Computed values

Within DFT (r2SCAN), Cs4Mn3F13 (P4/mmm) is found to have a formation energy of -2.97 eV/atom. Within HSEsol, AgScSe2 (P-3m1) is found to have a formation energy of -1.30 eV/atom. Fe₂Cu₂La₄O₁₁ (Pm) was studied in r2SCAN+rVV10, where its formation energy equals -2.61 eV/atom. Within r2SCAN+U, WHoSr₂O₆ (C2/m) is found to have a formation energy of -3.17 eV/atom. Within DFT (r2SCAN), U₃LiO₈ (Amm2) is found to have a formation energy of -3.38 eV/atom. Within r2SCAN+rVV10, CdAgTlTe₂ (I4̄m2) is found to have a formation energy of -0.31 eV/atom. Experimentally, Cr2S3 (phase not stated) has a formation enthalpy of -110 kcal/mol (298 K). Within DFT (r2SCAN), Cr2S3 (R3) is found to have a formation energy of -0.98 eV/atom. LaAsTe (Pnma) was studied in r2SCAN+rVV10, where its formation energy equals -1.48 eV/atom. CrVO(PO4) (C2/c) was studied in DFT-PBE, where its formation energy equals -2.06 eV/atom. Within DFT-PBE, NiPrGe (Pnma) is found to have a formation energy of -0.67 eV/atom. Within DFT (r2SCAN), SnHgF₆ (R3̄) is found to have a formation energy of -2.30 eV/atom. HgCuO₂ (P2₁/c) was studied in r2SCAN+rVV10, where its formation energy equals -0.59 eV/atom. Within DFT (r2SCAN), AlPtMn₂ (I4/mmm) is found to have a formation energy of -0.52 eV/atom. AlInSi₂O₆ (P1̄) was studied in DFT (r2SCAN), where its formation energy equals -2.75 eV/atom. perovskite-type rubidium tantalate was studied in hybrid DFT (HSE06), where its formation energy equals -2.63 eV/atom. Within r2SCAN+rVV10, Tl2HgI4 (P21) is found to have a formation energy of -0.56 eV/atom. GaOsTi (P6₃/mmc) was studied in DFT-PBE, where its formation energy equals -0.28 eV/atom. ordered Cs₀.₂₅Rb₀.₇₅F (Pm3̄m) was studied in r2SCAN+rVV10, where its formation energy equals -2.90 eV/atom. Fe₄KS₅ (C2/m) was studied in DFT (r2SCAN), where its formation energy equals -0.77 eV/atom. Mo₃CsO₉ (C2/m) was studied in r2SCAN+U, where its formation energy equals -2.01 eV/atom. CuAuBr4 (C2) was studied in r2SCAN+D4, where its formation energy equals -0.26 eV/atom. Os₃Nb₂Ti (P4/mmm) was studied in DFT (r2SCAN), where its formation energy equals -0.39 eV/atom. BaTiN2 (Cmce) was studied in DFT (r2SCAN), where its formation energy equals -1.50 eV/atom. Within DFT (r2SCAN), Ti₄KC₃O₂ (R3̄m) is found to have a formation energy of -1.67 eV/atom. Within DFT (r2SCAN), Rh₃Ti₃Sb₂As (Imm2) is found to have a formation energy of -0.95 eV/atom. Within r2SCAN+rVV10, BeHCl (P21/c) is found to have a formation energy of -0.88 eV/atom. Experimentally, ThOF2 (phase not stated) has a formation enthalpy of -1665.2 kJ/mol (298 K). Within DFT (r2SCAN), ThOF₂ (thorium oxydifluoride) (P6₃/mmc) is found to have a formation energy of -4.35 eV/atom. Within DFT (r2SCAN), CoO2 (I4/m) is found to have a formation energy of -1.09 eV/atom. Within DFT (r2SCAN), KTiTaO5 (C2/m) is found to have a formation energy of -3.05 eV/atom. Within r2SCAN+rVV10, CuBaLiS₂ (P4/nmm) is found to have a formation energy of -1.50 eV/atom. Within r2SCAN+rVV10, TlAc₂Sb₄ (P4̄m2) is found to have a formation energy of -0.81 eV/atom. TcV₂Si (F4̄3m) was studied in DFT (r2SCAN), where its formation energy equals -0.52 eV/atom.